Computed values

Compound; Space group; Case; Theory; Remark; Result
tetragonal LaC2; I4/mmm; -; DFT (PBE); -; "average DOS within approximately ±0.2 eV of the Fermi level 0.350 states/eV per atom; ⟨v_F⟩ 7.094 10⁵ m/s; isotropically averaged Drude plasma energy 5.604 eV; bare in-plane plasma frequency ω_p,ab 5.165 eV; free-carrier plasma energy in the c direction 6.392 eV; orientationally averaged ρλ figure of merit 12.53 10⁻¹⁶ Ω m²"
As₂STe₂; -; freestanding sheet; DFT (PBE); without LO-TO splitting; highest-frequency Γ mode without LO–TO splitting 247 1/cm